r2SCAN+rVV10 predicts that an F atom (bonded to 2 Hf of the surface) of reacted F2 (split into 2 × F (on Hf)) on fluorinated monoclinic HfO2(-111) with a surface F density of 18.3 × 10¹⁴ cm⁻² (coverage 0.76 per nm²) (remark: the surface is metastable, as it has a lower form; other products may be lower) has a shortest adsorbate–surface F–Hf distance of 2.11 Å, a longest adsorbate–surface F–Hf bond of 2.14 Å and a perpendicular height above the outermost heavy atom of the adsorbate-free substrate of -0.8 Å.